Simulation summary

gaseous AlH(NMe2)⁺, singlet, cation of: (dimethylamido)hydridoaluminium; ωB97X-D3(BJ); distance from central Al to ligand H 1.546 angstrom; Al–N distance 1.711 angstrom; H–Al–N angle 180 deg
CH<sub>4</sub> on Ir(111) with 7.8 preadsorbed CH per nm², 1.03 nm² cell; optB88-vdW//rev-vdW-DF2 (remark: the same calculation in rev-vdW-DF2 missed its lab check on clean surfaces); E<sub>ads</sub> (negative if bound) -0.22 eV; shift in adsorption energy vs. the clean surface (positive if weaker) -0.04 eV